- La-Zr-Pd compound LaZrPd2, film with its surfaces parallel to the (110) planes, ~7 Å thick, indexed on the ordered crystal's axes, outermost La replaced by Lu: SCAN+rVV10 (remark: doubtful) density of states within about 0.2 eV of the Fermi level 0.696 states/eV per atom